DFT results

PBEsol gives a (0001)-oriented surface of thulium trihydride (TmH3) (P63/mmc, #194) (12.8 Å film) a DOS near E_F (about ±0.2 eV) of 1.870 states/eV per atom, a near-E_F spin polarization of -96.16 % and a maximum atom-resolved spin moment of 1.668 μB.
r2SCAN predicts that the CrMo2VN4(11-20) surface (P-6m2, #187) (5.5 Å film) has a DOS near E_F (about ±0.2 eV) of 0.593 states/eV per atom.
HSEsol+SOC gives the IrSc2O6(001) surface (P42/mnm, #136) (4.7 Å film) a DOS near E_F (about ±0.2 eV) of 0.247 states/eV per atom.
r2SCAN gives the NiPdPtMo(110) surface (P4mm, #99) (3.8 Å film) a DOS near E_F (about ±0.2 eV) of 1.220 states/eV per atom.